| crystal | space group | case | functional | remark | result |
|---|---|---|---|---|---|
| ordered Hf0.5Zr0.5O2 | Pc, #7 | C_O–F_O, polar orthorhombic phase, Hf and Zr in alternate (001) planes, charge 0, spin 1/2, on the O site with 1 Hf and 2 Zr at a mean 2.11 Å and the O site with 2 Hf and 2 Zr at a mean 2.19 Å, about C1 symmetry, nucleus: O with 2 Hf at 2.12 to 2.23 Å and 2 Zr at 2.15 to 2.27 Å, 2.55 Å from the atom with the most spin | r²SCAN on HSE06 geometries | this charge is never the stable one; in a test radical the isotropic part was over 25% off the all-electron value | isotropic ¹⁷O hyperfine coupling a -25.9 MHz; axial ¹⁷O hyperfine coupling b (A∥ = a + 2b) -8.80 MHz |
| α-quartz SiO2 | P3221 | Al on Si's site next to S on O's site, charge +2, spin 1/2, about C1 symmetry, nucleus: O with 2 Si at 1.59 to 1.64 Å, 3.9 Å from the atom with the most spin | PBEsol on HSE06 geometries | - | isotropic ¹⁷O hyperfine coupling a -4.21 MHz; axial ¹⁷O hyperfine coupling b (A∥ = a + 2b) -0.98 MHz; quadrupole coupling eQVzz/h of ¹⁷O -5.42 MHz; net spin on the atom (in its Voronoi cell) 0.005 electrons |
| α-Al2O3 | R-3c | Ca on Al's site next to Zr on Al's site, charge -1, spin 1/2, about C3 symmetry, nucleus: O with 2 Al at 1.81 to 1.82 Å, 1 Zr at 2.14 Å and 1 Ca at 2.29 Å, 2.14 Å from the atom with the most spin, mean of 3 alike | PBEsol on HSE06 geometries | - | isotropic ¹⁷O hyperfine coupling a -1.62 MHz; axial ¹⁷O hyperfine coupling b (A∥ = a + 2b) -2.95 MHz; quadrupole coupling eQVzz/h of ¹⁷O -3.27 MHz; net spin on the atom (in its Voronoi cell) 0.035 electrons |
| ferroelectric orthorhombic HfO2 | - | Y_Hf–Zr_Hf, charge +1, spin 1, about C1 symmetry, nucleus: O with 2 Hf at 2.02 to 2.12 Å and 1 Y at 2.42 Å, 2.34 Å from the atom with the most spin | PBEsol on HSE06 geometries | the electron may be partly the host's own | isotropic ¹⁷O hyperfine coupling a -12.2 MHz; axial ¹⁷O hyperfine coupling b (A∥ = a + 2b) -25.5 MHz; quadrupole coupling eQVzz/h of ¹⁷O -5.05 MHz; net spin on the atom (in its Voronoi cell) 0.344 electrons |
| hexagonal La2O3 | - | Zr_La–O_i, charge +2, spin 1/2, about C1 symmetry, nucleus: O with 1 O at 1.33 Å and 4 La at 2.60 to 2.82 Å, 1.33 Å from the atom with the most spin | PBEsol on HSE06 geometries | - | isotropic ¹⁷O hyperfine coupling a -12.8 MHz; axial ¹⁷O hyperfine coupling b (A∥ = a + 2b) -49.3 MHz; quadrupole coupling eQVzz/h of ¹⁷O -14.8 MHz; net spin on the atom (in its Voronoi cell) 0.287 electrons |
| β-Ga2O3 | C2/m, #12 | Ge_Ga–Zn_Ga, charge +1, spin 1/2, on the Ga site with 4 O at a mean 1.84 Å and the Ga site with 4 O at a mean 1.84 Å, about C1 symmetry, nucleus: O with 3 Ga at 1.87 to 2.02 Å, 2.41 Å from the atom with the most spin | DD-PBE0 on HSE06 geometries | - | isotropic ¹⁷O hyperfine coupling a -51.2 MHz; axial ¹⁷O hyperfine coupling b (A∥ = a + 2b) -37.2 MHz; quadrupole coupling eQVzz/h of ¹⁷O 1.55 MHz; net spin on the atom (in its Voronoi cell) 0.218 electrons |
| baddeleyite (ZrO2) | - | Ti_Zr–O_i, charge +1, spin 1/2, about C1 symmetry, nucleus: O with 3 Zr at 2.05 to 2.15 Å and 1 O at 2.36 Å, 2.36 Å from the atom with the most spin | DFT-HSE06 | - | isotropic ¹⁷O hyperfine coupling a -19.4 MHz; axial ¹⁷O hyperfine coupling b (A∥ = a + 2b) -13.6 MHz; quadrupole coupling eQVzz/h of ¹⁷O 0.92 MHz; field-gradient asymmetry η 0.31; net spin on the atom (in its Voronoi cell) 0.077 electrons; net s spin on the atom (in its PAW sphere) 0.003 electrons |
| zircon-type HfSiO4 | - | B_Si–H_i, charge -1, spin 1/2, about C1 symmetry, nucleus: O with 1 Si at 1.65 Å and 2 Hf at 2.10 to 2.12 Å, 2.61 Å from the atom with the most spin | DD-PBE0 on HSE06 geometries | this charge is never the stable one | isotropic ¹⁷O hyperfine coupling a -66.0 MHz; axial ¹⁷O hyperfine coupling b (A∥ = a + 2b) -8.21 MHz; quadrupole coupling eQVzz/h of ¹⁷O -2.42 MHz; net spin on the atom (in its Voronoi cell) 0.061 electrons |